{"formula": "hydroxylated α-Al2O3(0001), with 15.3 bridging OH per nm²", "case": "surface O atom (bonded to 2 Al, and to Al of the adsorbate; accepting an H bond from O; level with the adsorbate-free surface's top heavy atom; one of 2 alike) beside the adsorbed product of the step O-H* + O-AlMe2* → (O)2AlMe* + CH4 (earlier: AlMe3 monomer binds at O-H and loses Me as CH4), coverage 0.73 per nm²", "xc": "r2SCAN+rVV10", "remark": "the product may have lower forms", "shortest O-Al bond distance [Å]": 1.77, "d_max(O–Al) [Å]": 1.95, "O–Al bond length to the adsorbate [Å]": 1.75, "hydrogen-bond distance to the H of the donor O–H group [Å]": 2.21}